{"formula": "alpha-Al2O3", "sg": "#167", "case": "(La_Al + C_O) complex, in its lowest form at each charge", "xc": "DFT-r2SCAN", "remark": "the supercell may bias an open shell's anisotropy; not checked against measurements", "rate of change of the formation energy with equibiaxial tensile strain in (001), charge -1, Fermi level at the top of the valence band [meV/%]": -868, "strain derivative of the defect formation energy for uniaxial stress along [100] (tensile strain positive), charge state -1, E_F at the VBM, minimum over defect orientations [meV/%]": -332, "max ∂E_form/∂ε for [100] uniaxial stress, tension positive, maximum taken over orientations, charge state q = -1, ε_F = VBM [meV/%]": -286}